Simulation summary

| crystal | case | theory | remark | E_des of the etch product [eV] |
|---|---|---|---|---|
| InF3(01-12) | reaction In(acnac)2* + F* → In vacancy + InF(acnac)2(g) (acnac = 4-iminopent-2-en-2-olate) at a top In atom (originally bonded to 6 F), 1.17 nm² cell | HSE06-D3(BJ)//r2SCAN+rVV10 | not checked against measurements; a state may be metastable; crowded by its periodic images | 4.21 |